Simulation summary

When an In atom (bonded to 5 O; 3.38 Å from the defect) at an O vacancy (charge +2; the missing O was bonded to 1 In and 2 Ga; nearest metals Ga at 2.4 Å, In at 2.5 Å, Ga at 3.4 Å, In at 3.4 Å and Ga at 3.4 Å) in amorphous InGaZnO_x (In/Ga/Zn molar ratio 2/3/1) is calculated with HSE06 on r2SCAN geometries (remark: such values missed their lab check, which had only other elements; a learned potential made the glass; includes a lasting rearrangement of the glass; the sign means little, as η is near 1), the quadrupole coupling C_Q of ¹¹⁵In is -234 MHz.

When the reaction Ti-O + HCl → Ti-Cl + H-O of one molecule with one Ti-O bond in TiO2 (amorphous) (attack on the Ti of an TiO5 unit at one 1.92 Å bond chosen for a low saddle point, leaving O shared by 3 Ti at 101° and 131° to that bond) is calculated with r2SCAN+rVV10 (remark: barely checked against measurements; a learned potential made the glass; probably about 0.2 eV too low, to judge by coupled cluster on molecules; the search is unsure in glasses with a metal; the attacked bond doesn't fully break), the transition-state energy (relative to the free gas and the empty glass) is 0.30 eV.

We ran RPBE at r2SCAN's lattice on a defect pair of a P-on-In antisite defect and C replacing P (P_In–C_P) in InP (charge -1, C3v symmetry, local vibrational mode: the highest of 6, mainly a stretch of P-C) and found that its harmonic wavenumber (64-site cell, one k-point) is 717 cm-1.

When outward diffusion of O at the Si/Ti-terminated TiSi(210) surface (axes b < c < a, the most weakly bound atom of an adsorbed layer of 10.3 O atoms/nm² (10 per cell), with the others left on the surface, from its most stable site 2.15 to 4.3 Å deep to that up to 2.15 Å deep) is calculated with r2SCAN+rVV10 on rescaled rev-vdW-DF2 geometries (remark: not checked against measurements), the overall barrier (without zero-point energy) is 0.57 eV.

When one impact of a neutral 25 eV He atom on NH2- and NH-containing a-Si3N4 in a rearranged atomic configuration (projectile launched perpendicular to the surface, aimed to miss nitrogen 4.2 Å deep by 1.12 Å and silicon 5.2 Å deep by 0.41 Å, 0 K substrate, depths taken from the highest host atom, negative above it) is calculated with r2SCAN molecular dynamics (remark: the pseudopotentials make the closest collision's repulsion too low; one trajectory, not a mean; a learned potential made the glass), the gain in potential energy (at 11.7 fs) is 2.28 eV, the gain in potential energy (at 13.7 fs) is 6.32 eV, the gain in potential energy (at 17 fs) is 13.87 eV, the gain in potential energy (at 21.9 fs) is 6.48 eV, the gain in potential energy (at 31.2 fs) is 8.29 eV and the gain in potential energy (at 44 fs) is 6.48 eV.

When a surface Zr atom (bonded to 6 O, and to N of the adsorbate; 1.5 Å below the adsorbate-free surface's top heavy atom) beside intact adsorbed NMe3 on hydroxylated monoclinic ZrO2(-111) surface (4.5 bridging OH/nm²) (θ = 0.75 nm⁻²) is calculated with r2SCAN ΔSCF on r2SCAN+rVV10 geometries (remark: its lab check passed, but had no case like this; its calibration, in a metal, may not carry over; less sure for a transition metal in a compound), the core-level Zr 3d5/2 binding energy (from the vacuum level of the adsorbate-free surface, calibrated to one measured line) is 185.90 eV.

When cleavage along the (0001) plane of NTa (P-62m) (ε-type structure, one atomic plane's atoms partitioned between the two cleaved faces, with an N termination on one and a mixed Ta-N termination on the other) is calculated with RPBE on rescaled r2SCAN geometries (remark: not checked against measurements; may be of another magnetic state), the relaxed work of separation (both faces together, in the 1×1 cell) is 5.44 J/m².

When an atomic H adsorbate on the Si termination of CoSi2(111) after preadsorption of Co to an areal density of 5.4 atoms/nm² (surface cell area 1.12 nm²) is calculated with rev-vdW-DF2, the shortest bond from adsorbate H to surface Co is 1.58 Å and the shortest bond from adsorbate H to surface Si is 1.77 Å.